First-principles data

rVV10 run on Br2ClY (C2/m, No. 12) (remark: doubtful) finished: mean electron effective mass = 1.20 electron masses
HSE12 run on CdSTe4Zn4 (Imm2, No. 44) finished: mean electron effective mass = 0.13 electron masses
r2SCAN run on LuScGe2O7 (C2) finished: mean electron effective mass = 0.45 electron masses
HSE06+D3(BJ) run on AlInO3 (Cmc21, No. 36) finished: mean electron effective mass = 0.33 electron masses